Simulation summary

clean (110) facet of W, inhibitor layer of tris(dimethylamino)(methyl)silane (bound by SiMe(NMe2)3 → SiC5H15N2* + C2H6N*), 1.48 nm² cell | r²SCAN+rVV10 (remark: this method missed its lab check on layers' densities and losses) | saturated surface coverage, with filling stopped when sites run out or the energy gain per further molecule is more than 1.7 eV below that of the first 1.3 molecules per nm²
dissociation of adsorbed SiClI<sub>2</sub> into adsorbed SiClI and I on Mo/Si-terminated tetragonal MoSi<sub>2</sub>(110) | rev-vdW-DF2 (remark: not checked against measurements) | Δ<sub>r</sub>E for separately adsorbed species 0.20 eV
isolated neutral Na–Tc diatomic system, lowest electronic state found, head-on collision, by centre-of-mass energy | scalar-relativistic r²SCAN (remark: not checked against measurements; r2SCAN's free Tc atom has a configuration that isn't the lowest in CCSD(T)) | classical turning point at 1 eV 2.041 Å | classical turning point at 3 eV 1.831 Å | classical turning point at 10 eV 1.522 Å | classical turning point at 30 eV 1.251 Å | classical turning point at 100 eV 0.955 Å | classical turning point at 300 eV 0.703 Å
isolated neutral Kr–Pb diatomic system, lowest electronic state found, head-on collision, by centre-of-mass energy | scalar-relativistic LDA (remark: not checked against measurements) | classical turning point at 300 eV 0.973 Å | classical turning point at 1000 eV 0.721 Å | classical turning point at 3000 eV 0.523 Å
isolated neutral C–Kr diatomic system, lowest electronic state found, positive if the Kr end is positive | scalar-relativistic r²SCAN | electric dipole moment at an internuclear distance of 0.125 Å 0.36 D | electric dipole moment at an internuclear distance of 0.15 Å 0.16 D | electric dipole moment at an internuclear distance of 0.2 Å -3.92 D | electric dipole moment at an internuclear distance of 0.25 Å -3.21 D | electric dipole moment at an internuclear distance of 0.3 Å -0.95 D | electric dipole moment at an internuclear distance of 0.35 Å -0.40 D
a-InGaZnO (In:Ga:Zn = 3:1:2), O atom (bonded to 2 In and 1 Zn; 3.32 Å from the defect) at interstitial H (charge -1; as a hydroxyl; nearest metals Zn at 2.3 Å, Ga at 2.4 Å, Zn at 2.7 Å, In at 2.8 Å and Ga at 2.8 Å) | DFT-r2SCAN (remark: such values missed their lab check; a learned potential made the glass; it may ionize in a larger cell; metals trap two of the electrons, and in HSE06 such forms are almost never as stable as charge +1; includes a lasting rearrangement of the glass) | nuclear quadrupole coupling constant C_Q of ¹⁷O 5.31 MHz | η (EFG) 0.51
amorphous InGaZnO<sub>4</sub> quenched at 270 K/ps, O atom (bonded to 2 In and 1 Zn; 3.75 Å from the defect) at interstitial H (charge +1; as a hydroxyl; nearest metals Ga at 2.3 Å, Zn at 2.5 Å, Zn at 2.6 Å, Ga at 2.6 Å and Zn at 2.8 Å) | HSE06 on r²SCAN geometries (remark: such values missed their lab check; a learned potential made the glass; includes a lasting rearrangement of the glass) | nuclear quadrupole coupling constant C_Q of ¹⁷O 6.12 MHz
polar orthorhombic (Pca21) ZrO2 with Lu on 3.12% of the cation sites and Ta on 3.12% of the cation sites, stress-free, one quasi-random Zr30LuTaO64 cell | DFT-PBEsol | ε<sub>r</sub>^S (static, mean) 26.4 | static dielectric constant for E ∥ a (long axis), clamped cell 22.8 | static relative permittivity ε<sub>r</sub> along the b axis at constant strain 29.0 | κ along the polar axis c (static, fixed strain) 27.3
gaseous P2H4, name: diphosphane | ωB97X-D3(BJ) | ZPE correction 0.981 eV | smallest harmonic wavenumber 218 cm^-1 | highest harmonic vibrational frequency 2467 cm^-1
an adlayer of atomic C on Mo(111), 1.2 nm² cell | optB88-vdW//rev-vdW-DF2 (remark: lies above a mixture of thinner and denser layers in rev-vdW-DF2) | mean formation energy per adsorbate at 3.3 per nm², against CH<sub>4</sub>(g) and H<sub>2</sub>(g) 1.17 eV
W_2 cluster on monolayer WSe<sub>2</sub>, lowest form found, unreacted with the surface | DFT-PBEsol (remark: the same calculation in r2SCAN+rVV10 missed its lab check; rests on an intact structure that is metastable against reacting with the surface) | energy gain per atom on clustering of isolated adatoms (positive if clustering is favorable) 1.99 eV | dissociation energy for loss of one atom as an isolated adatom 3.99 eV | E<sub>f</sub>/atom, referenced to the bulk metal 5.61 eV | binding energy per atom relative to free atoms (positive = bound) 3.54 eV
gas-phase reaction SnH3Br → SnH2Br + H | PBE0-D3(BJ) | Sn-L bond length in the reactant (L = leaving ligand, bound through H) 1.702 Å | total bond order to the leaving ligand (Wiberg-Mayer analysis) 0.93 | relaxed force constant of the bond that breaks 226 N/m | net Bader charge on the leaving group in the reactant -0.32 e | electronic dissociation energy with fragments kept at their geometries in the reactant 312 kJ mol⁻¹
OH-terminated amorphous HfO<sub>2</sub> (6.7 OH nm⁻²), reaction O-H* + HfCp(NMe2)3 → O-Hf(NMe2)3* + CpH (HfCp(NMe2)3 = (cyclopentadienyl)tris(dimethylamido)hafnium), 1.19 nm² cell | r²SCAN+rVV10 (remark: this method missed its lab check on barriers; a higher saddle may lie on the way; crowded by its periodic images; includes a rearrangement of the surface; one patch of a glass that a learned potential made; other bonds change too) | transition-state energy relative to the adsorbed state 1.15 eV
gas-phase reaction SiF3(NHMe) → SiHF3 + HN=CH2 | CCSD(T)//PBE0-D3(BJ) (remark: not checked against measurements) | heat of reaction at 298 K (ΔH, negative if exothermic) 177.4 kJ mol⁻¹
a free-standing (111) film of 3 cation layers cut from cubic (Fm-3m) ZrO2, bare, held to its symmetry | r²SCAN+rVV10 (remark: not checked against measurements; keeps its phase only while its symmetry is held; the k-mesh can miss a band edge) | ionization energy averaged over both surfaces 7.20 eV | χ (mean of both faces) 3.04 eV | calculated E<sub>gap</sub> (counting any surface states) 4.2 eV
reaction GeCl<sub>3</sub>(OSiH<sub>3</sub>)(g) → GeCl<sub>2</sub>(OSiH<sub>3</sub>)(g) + Cl(g) | r²SCAN-D4//ωB97X-D3(BJ) (remark: not checked against measurements) | bond cleavage energy at 0 K 3.79 eV